Simulation summary

SrLa₂Te₄ (Imma) / r²SCAN+rVV10 / occupied Te 5p band center relative to the valence band maximum: -1.47 eV
Tl₂HgSnBr₄ (C2/m) / r²SCAN+rVV10 / occupied Sn 5s band center relative to the valence band maximum: -5.10 eV / Sn 5p orbital occupancy per atom: 1.4 / Br 4p orbital occupancy per atom: 5.4 / occupied Br 4p band center relative to the valence band maximum: -2.38 eV
Rb2CdThS4 (P2/m) / r²SCAN+rVV10 / occupied Th 5f band center relative to the valence band maximum: -1.20 eV / S 3p orbital occupancy per atom: 4.9 / occupied S 3p band center relative to the valence band maximum: -1.55 eV
Tl₃SeAt (R3̄m) / r²SCAN+rVV10 / occupied At 6p band center relative to the valence band maximum: -1.95 eV
Na₃Mn₂PaTe₆ (C2/m) / r²SCAN+rVV10 / occupied Te 5s band center relative to the valence band maximum: -10.53 eV / Te 5p orbital occupancy per atom: 4.8 / occupied Te 5p band center relative to the valence band maximum: -2.12 eV
K₃CrPu₂Se₆ (C2/m) / r²SCAN+rVV10 / occupied Pu 5f band center relative to the valence band maximum: -0.85 eV / Se 4p orbital occupancy per atom: 4.7 / occupied Se 4p band center relative to the valence band maximum: -2.73 eV
K6EuI8 (Fm-3m) / r²SCAN+rVV10 / occupied I 5p band center relative to the valence band maximum: -3.59 eV
RbTlHg₂Br₆ (C2/c) / r²SCAN+rVV10 / occupied Hg 5d band center relative to the valence band maximum: -5.64 eV / Br 4p orbital occupancy per atom: 5.5 / occupied Br 4p band center relative to the valence band maximum: -1.33 eV
BaU2S5 (P21/c) / r²SCAN / occupied S 3p band center relative to the valence band maximum: -2.82 eV
RbK₂AlAs₂ (Ibam) / r²SCAN+rVV10 / occupied As 4s band center relative to the valence band maximum: -9.69 eV / As 4p orbital occupancy per atom: 4.4 / occupied As 4p band center relative to the valence band maximum: -1.45 eV
K₃Ga₃As₄ (Pnna) / r²SCAN+rVV10 / occupied As 4s band center relative to the valence band maximum: -9.94 eV / As 4p orbital occupancy per atom: 4.0 / occupied As 4p band center relative to the valence band maximum: -1.97 eV
TlScSnTe₃ (P2₁/m) / r²SCAN+rVV10 / occupied Sn 5s band center relative to the valence band maximum: -7.10 eV / Sn 5p orbital occupancy per atom: 2.2 / Te 5s orbital occupancy per atom: 1.8 / occupied Te 5s band center relative to the valence band maximum: -11.47 eV / Te 5p orbital occupancy per atom: 4.5 / occupied Te 5p band center relative to the valence band maximum: -2.85 eV
Pb2PdCl6 (P21/c) / r²SCAN+rVV10 / occupied Cl 3p band center relative to the valence band maximum: -2.66 eV
K₂Ge₃Br₈ (C2/m) / r²SCAN+rVV10 / occupied Br 4p band center relative to the valence band maximum: -2.04 eV
Tl₅At₃Br₂ (C2/m) / r²SCAN+rVV10 / occupied Br 4p band center relative to the valence band maximum: -2.29 eV
PtGeS₃ (C2/m) / r²SCAN+rVV10 / occupied S 3p band center relative to the valence band maximum: -3.50 eV